gaseous BMeF (name: fluoro(methyl)boron) was studied in r2SCAN-D4//ωB97X-D3(BJ) (remark: not checked against measurements), where its IP_vert equals 8.51 eV, its VEA equals -0.07 eV, its adiabatic electron affinity E_ea equals 0.14 eV and its VDE (anion) equals 0.40 eV.
Within B2GP-PLYP-D3(BJ)//ωB97X-D3(BJ), gaseous Ti(NMe2)(OH)3 (name: (dimethylamido)trihydroxotitanium) (remark: not checked against measurements) is found to have an IP_vert of 8.40 eV, an adiabatic ionization energy of 7.51 eV, an adiabatic electron affinity E_ea of 0.27 eV and a VDE (anion) of 0.92 eV.
gaseous iPr-amd (name: the neutral radical of the N,N'-diisopropylacetamidinato ligand) was studied in PBE0-D3(BJ)//ωB97X-D3(BJ) (remark: not checked against measurements), where its IP_vert equals 8.64 eV, its adiabatic ionisation energy to the rearranged cation equals 5.58 eV, its VEA equals 1.62 eV and its VDE (anion) equals 1.90 eV.
Within r2SCAN-D4//ωB97X-D3(BJ), gaseous GeMe3(CH2Ph) (name: (benzyl)trimethylgermane) (remark: not checked against measurements) is found to have an IP_vert of 7.97 eV and an adiabatic ionization energy of 7.53 eV.
Within ωB97M-V//ωB97X-D3(BJ), gaseous S(OMe)2 (name: dimethoxosulfur) (remark: not checked against measurements) is found to have an IP_vert of 8.75 eV, an adiabatic ionization energy of 8.14 eV, an adiabatic electron affinity E_ea of 0.03 eV and a VDE (anion) of 2.52 eV.
Within ωB97M-V//ωB97X-D3(BJ), gaseous SnH2(NH2) (name: amidodihydridotin) (remark: not checked against measurements) is found to have an IP_vert of 7.79 eV, an adiabatic ionization energy of 6.91 eV, a VEA of 1.09 eV, an adiabatic electron affinity E_ea of 1.77 eV and a VDE (anion) of 2.41 eV.
gaseous SeF6 (name: selenium hexafluoride) was studied in r2SCAN-D4//ωB97X-D3(BJ) (remark: not checked against measurements), where its IP_vert equals 14.34 eV, its adiabatic IP (cation fragments into a weakly bound complex) equals 14.23 eV, its VEA equals 1.57 eV and its VDE (anion) equals 4.44 eV.
gaseous IrH(CO)2 (name: dicarbonylhydridoiridium) was studied in CCSD(T)//ωB97X-D3(BJ) (remark: not checked against measurements), where its IP_vert equals 8.60 eV, its adiabatic ionization energy equals 8.19 eV, its VEA equals 1.25 eV, its adiabatic electron affinity E_ea equals 1.68 eV and its VDE (anion) equals 2.18 eV.
Within PBE0-D3(BJ)//ωB97X-D3(BJ), gaseous MnH (name: manganese monohydride) (remark: not checked against measurements; a ground state's spin is unsure) is found to have an IP_vert of 7.10 eV, an adiabatic ionization energy of 7.03 eV, a VEA of 0.67 eV and an adiabatic electron affinity E_ea of 0.69 eV.
gaseous NF2Br (name: bromodifluoroamine) was studied in r2SCAN-D4//ωB97X-D3(BJ) (remark: this method's mean absolute error is over its lab check's limit), where its IP_vert equals 11.20 eV.
Within B2GP-PLYP-D3(BJ)//ωB97X-D3(BJ), gaseous CrO2HEt (name: ethylhydridodioxochromium) (remark: not checked against measurements; the double hybrid and the other functionals disagree; spin-contaminated) is found to have an IP_vert of 13.10 eV, an adiabatic ionisation energy to the rearranged cation of 8.60 eV, an adiabatic EA (anion rearranges during geometry optimization) of 1.53 eV and a vertical detachment energy (VDE) of the structurally rearranged anion of 2.22 eV.
Within ωB97M-V//ωB97X-D3(BJ), gaseous ReO2(OH) (name: hydroxodioxorhenium) (remark: not checked against measurements) is found to have an IP_vert of 9.78 eV, an adiabatic ionization energy of 9.58 eV, a VEA of 1.28 eV and an adiabatic electron affinity E_ea of 1.88 eV.
gaseous PCl4 (name: phosphorus tetrachloride) was studied in ωB97M-V//ωB97X-D3(BJ) (remark: not checked against measurements), where its IP_vert equals 8.76 eV, its adiabatic ionization energy equals 6.85 eV, its VEA equals 2.42 eV, its adiabatic electron affinity E_ea equals 3.72 eV and its VDE (anion) equals 4.58 eV.
gaseous Rh(thd)(CO) (name: carbonyl(2,2,6,6-tetramethyl-3,5-heptanedionato)rhodium) was studied in ωB97M-V//ωB97X-D3(BJ) (remark: not checked against measurements), where its IP_vert equals 7.54 eV, its adiabatic ionization energy equals 7.32 eV, its VEA equals 0.95 eV and its adiabatic electron affinity E_ea equals 1.52 eV.
gaseous YF2 (name: yttrium difluoride) was studied in B2GP-PLYP-D3(BJ)//ωB97X-D3(BJ) (remark: not checked against measurements), where its IP_vert equals 6.60 eV, its VEA equals 1.14 eV, its adiabatic electron affinity E_ea equals 1.17 eV and its VDE (anion) equals 1.22 eV.
gaseous Hf(OMe)4(NHMe2) (name: (dimethylamine)tetramethoxohafnium) was studied in B2GP-PLYP-D3(BJ)//ωB97X-D3(BJ) (remark: not checked against measurements), where its IP_vert equals 9.07 eV.